{"compound": "orthorhombic SrLaON", "space_group": "Pbcm", "method": "r²SCAN", "E_f [eV atom⁻¹]": -2.18}
{"compound": "triclinic C10H8ClMnN3O2", "space_group": "P-1", "method": "r2SCAN+rVV10", "Mn 3d PDOS per atom integrated over occupied states": 5.2, "barycentre of the filled part of the Mn 3d band referenced to the valence band edge Ev [eV]": -1.78, "C 2p PDOS per atom integrated over occupied states": 2.6, "barycentre of the filled part of the C 2p band referenced to the valence band edge Ev [eV]": -5.80, "O 2p PDOS per atom integrated over occupied states": 4.7, "barycentre of the filled part of the O 2p band referenced to the valence band edge Ev [eV]": -4.34}
{"compound": "NiWO4", "space_group": "P2/c", "method": "r2SCAN+U shifted to the HSE06 gap", "index of refraction for b-polarized light (589 nm)": 2.28, "n (λ = 589 nm, E at 28° to c)": 2.38, "refractive index at 589 nm for light polarized at 28° to a": 2.42}
{"compound": "rhombohedral intermetallic Sc3Zn8Al", "space_group": "R3m", "method": "r²SCAN", "average Bader volume of Sc [Å³]": 12.3, "average Bader volume of Zn [Å³]": 17.4, "average Bader volume of Al [Å³]": 17.9}